1. iron chromium sulfide FeCr2S4 (C2/m), (001) facet, 10.2 Å thin film: HSE06 calculated Eg 0.00 eV
2. Na2H6PtO6 (P-3), strontium-for-sodium substitution, 16.7% Sr doping: LDA (remark: doubtful) net spin magnetization integrated over the cell 0.356 μB, maximum spin magnetic moment on a single atom 0.063 μB
3. Sn2Pb2GeSTe4 (Imm2): PBEsol mean atomic volume 30.2 Å³/atom
4. barium palladium germanide BaPdGe2 (R-3m): BEEF-vdW density of states N(E) averaged over approximately EF ± 0.4 eV 0.344 states/eV per atom
5. Rh4Co5 (I4/mmm), (110) surface, 10.8 Å film: rev-vdW-DF2 magnetic moment 1.18 μ_B/atom
6. ordered Ge0.5Si0.5O2 (P-421m), neutral oxygen vacancy (next to 1 Ge and 2 Si), 24 atoms/cell: B3LYP calculated widest gap in the density of states around EF 4.189 eV, calculated occupied-unoccupied gap 4.189 eV
7. W-Al compound WAl5 (P6322), yttrium-for-tungsten substitution, site fraction 1/8: r2SCAN-L density of states N(E) averaged over approximately EF ± 0.4 eV 0.265 states/eV per atom
8. chalcopyrite CdSiAs2 (I-42d), Se substituting for As, 1 in 16: PBEsol substitutional energy 0.37 eV
9. strontium magnesium gold germanide SrMgAu2Ge2 (C2/m), lithium-for-gold substitution, site fraction 1/8: HSE06 (remark: doubtful) density of states N(E) averaged over approximately EF ± 0.4 eV 0.340 states/eV per atom
10. PbVO3Cl (Pnma), (001) surface, 10.7 Å film: HSE06 valence band maximum below the vacuum level 8.04 eV
11. Pd-Sn compound Pd5Sn (C2/m), (100) facet, 8.3 Å thin film: PBEsol calculated Eg 0.00 eV
12. BaCu6SeTe6 (P2), iodine-for-tellurium substitution (site 2 of 4), site fraction 1/12: PBEsol calculated occupied-unoccupied gap 0.000 eV